Computed values

DFT-r2SCAN run on Ba2MgAu3Sn4 (space group P-4m2), 119Sn Mössbauer spectrum finished: mean IS (vs. CaSnO₃ or SnO₂) = 2.09 mm/s
DFT-r2SCAN run on Ca2MgZn3Sn4 (space group P-4m2), 119Sn Mössbauer spectrum finished: mean IS (vs. CaSnO₃ or SnO₂) = 2.01 mm/s
r2SCAN+rVV10 run on AgSn₄Te₅ (space group I4/mmm, #139), 119Sn Mössbauer effect finished: mean IS (vs. CaSnO₃ or SnO₂) = 3.27 mm/s
DFT-r2SCAN run on BaMg₄Sn₃ (space group P4/mmm, #123), 119Sn Mössbauer effect finished: mean IS (vs. CaSnO₃ or SnO₂) = 1.80 mm/s
DFT-r2SCAN run on La₅Ir₄Sn₁₀ (space group P4/mbm, #127), 119Sn Mössbauer effect finished: mean IS (vs. CaSnO₃ or SnO₂) = 1.90 mm/s
DFT-r2SCAN run on Mg₄Ni₅Sn₆ (space group R3m, #160), 119Sn Mössbauer effect finished: mean IS (vs. CaSnO₃ or SnO₂) = 1.79 mm/s
DFT-r2SCAN run on Ba₂AuGa₃Sn₄ (space group P-4m2, #115), 119Sn Mössbauer effect finished: mean IS (vs. CaSnO₃ or SnO₂) = 2.18 mm/s
DFT-r2SCAN run on MgMn₆Sn₆ (space group P6/mmm, #191), 119Sn Mössbauer effect finished: mean IS (vs. CaSnO₃ or SnO₂) = 1.96 mm/s
r2SCAN+rVV10 run on Sn5GeCl12 (space group C2/m), 119Sn Mössbauer spectrum finished: mean IS (vs. CaSnO₃ or SnO₂) = 4.41 mm/s
r2SCAN+rVV10 run on KLiSn₂Cl₆ (space group P1, #1), 119Sn Mössbauer effect finished: mean IS (vs. CaSnO₃ or SnO₂) = 3.64 mm/s
DFT-r2SCAN run on CaMg₃Sn₂ (space group C2/m, #12), 119Sn Mössbauer effect finished: mean IS (vs. CaSnO₃ or SnO₂) = 1.95 mm/s
r2SCAN+rVV10 run on Ti₃Sn₅S₁₂ (space group Pm, #6), 119Sn Mössbauer effect finished: mean IS (vs. CaSnO₃ or SnO₂) = 2.90 mm/s
r2SCAN+rVV10 run on SrSnBi (space group Cm, #8), 119Sn Mössbauer effect finished: mean IS (vs. CaSnO₃ or SnO₂) = 2.30 mm/s
DFT-r2SCAN run on LaAg2Sn2 (space group C2/m), 119Sn Mössbauer spectrum finished: mean IS (vs. CaSnO₃ or SnO₂) = 2.01 mm/s
DFT-r2SCAN run on Sr₃CaSn₁₆ (space group Imm2, #44), 119Sn Mössbauer effect finished: mean IS (vs. CaSnO₃ or SnO₂) = 2.52 mm/s
DFT-r2SCAN run on Y₃NiSn₃ (space group C2/m, #12), 119Sn Mössbauer effect finished: mean IS (vs. CaSnO₃ or SnO₂) = 1.81 mm/s
DFT-r2SCAN run on Sr3Sn4 (space group Cmcm), 119Sn Mössbauer spectrum finished: mean IS (vs. CaSnO₃ or SnO₂) = 2.17 mm/s
r2SCAN+rVV10 run on PdSn₆Bi₂ (space group P-62m, #189), 119Sn Mössbauer effect finished: mean IS (vs. CaSnO₃ or SnO₂) = 2.79 mm/s
DFT-r2SCAN run on Mn₃Pd₅Sn₂ (space group R-3m, #166), 119Sn Mössbauer effect finished: mean IS (vs. CaSnO₃ or SnO₂) = 1.38 mm/s
DFT-r2SCAN run on Hf₂AlSn₃ (space group Amm2, #38), 119Sn Mössbauer effect finished: mean IS (vs. CaSnO₃ or SnO₂) = 1.91 mm/s
DFT-r2SCAN run on ScIr₂Sn₂ (space group Pmmn, #59), 119Sn Mössbauer effect finished: mean IS (vs. CaSnO₃ or SnO₂) = 1.53 mm/s
r2SCAN+rVV10 run on SnSeCl (space group P-1, #2), 119Sn Mössbauer effect finished: mean IS (vs. CaSnO₃ or SnO₂) = 2.64 mm/s
DFT-r2SCAN run on Mn₃Sn₂V(PO₄)₆ (space group R3, #146), 119Sn Mössbauer effect finished: mean IS (vs. CaSnO₃ or SnO₂) = 2.26 mm/s
DFT-r2SCAN run on MgRh₄Sn₃ (space group I4/mmm, #139), 119Sn Mössbauer effect finished: mean IS (vs. CaSnO₃ or SnO₂) = 1.38 mm/s
DFT-r2SCAN run on Sc₄Nb₂Sn₃C₃ (space group C2/c, #15), 119Sn Mössbauer effect finished: mean IS (vs. CaSnO₃ or SnO₂) = 2.13 mm/s
DFT-r2SCAN run on La₃Ir₂Sn₄ (space group C2/m, #12), 119Sn Mössbauer effect finished: mean IS (vs. CaSnO₃ or SnO₂) = 1.88 mm/s
DFT-r2SCAN run on La₂Pd₄Sn₃Bi (space group P-4m2, #115), 119Sn Mössbauer effect finished: mean IS (vs. CaSnO₃ or SnO₂) = 1.80 mm/s
r2SCAN+rVV10 run on K₃SnCl₆ (space group R-3, #148), 119Sn Mössbauer effect finished: mean IS (vs. CaSnO₃ or SnO₂) = 2.51 mm/s
DFT-r2SCAN run on RhSn₄ (space group P3₁21, #152), 119Sn Mössbauer effect finished: mean IS (vs. CaSnO₃ or SnO₂) = 2.30 mm/s
DFT-r2SCAN run on HfSn₂ (space group Cmcm, #63), 119Sn Mössbauer effect finished: mean IS (vs. CaSnO₃ or SnO₂) = 1.97 mm/s
DFT-r2SCAN run on NbSn₅ (space group Pmma, #51), 119Sn Mössbauer effect finished: mean IS (vs. CaSnO₃ or SnO₂) = 2.36 mm/s
DFT-r2SCAN run on Sc6Fe2Sn (space group Immm), 119Sn Mössbauer spectrum finished: mean IS (vs. CaSnO₃ or SnO₂) = 1.72 mm/s